Simulation summary

β-Si3N4(0001) with 6.0 OH and 6.0 NH per nm², carrying the product of O-H* + Ru(EtCp)2 → O-Ru(EtCp)* + EtCpH, reaction Ru(EtCp)* + H2 → RuH(EtCp)* + H* (with that H on an atom that held the fragment), 1.50 nm² cell, gas at 10 Pa
functional: transition-state theory on optB88-vdW//r2SCAN+rVV10
remark: not checked against measurements; the slab has a lower form
log10 of the backward rate constant (s⁻¹) at 250 °C: 8.7